DFT results

* Ga2Sc2InYN6 (Cm): PBEsol hole conductivity effective mass (directional harmonic mean) 1.514 m_0, VRH shear modulus G 78.74 GPa, Young's modulus (Voigt–Reuss–Hill average) 197.4 GPa, Poisson's ratio (Voigt–Reuss–Hill average) 0.254, longitudinal sound velocity v_l (polycrystalline) 6.386 km s⁻¹